Calculated properties

Within DFT-LDA, L10 NiFe (+1.5% uniaxial strain along [100]) is found to have a calculated VBM–CBM gap of 0.00 eV.